First-principles data

Calculations on CuO$_{4}$P in #82 with DFT-r2SCAN yield a net magnetic moment of 0.00 μB per atom.
With r2SCAN+U, we obtain for TlCoCrF6 in Cm a net magnetic moment of 0.00 μB per atom.
With r2SCAN+U, we obtain for Li$_{3}$Mn$_{3}$NiO$_{8}$ in #2 a net magnetic moment of 0.53 μB per atom.
With DFT-r2SCAN, we obtain for CrV in #74 a net magnetic moment of 0.00 μB per atom.
With DFT-r2SCAN, we obtain for BaIn$_{2}$Sr$_{8}$ in #12 a net magnetic moment of 0.06 μB per atom.
With DFT-r2SCAN, we obtain for Ni$_{5}$PPt$_{6}$ in #71 a net magnetic moment of 0.48 μB per atom.
With r2SCAN+rVV10, we obtain for Rb2NaUS4 in P2/m a net magnetic moment of 0.00 μB per atom.
Calculations on AuNiTe$_{4}$ in #10 with r2SCAN+rVV10 yield a net magnetic moment of 0.06 μB per atom.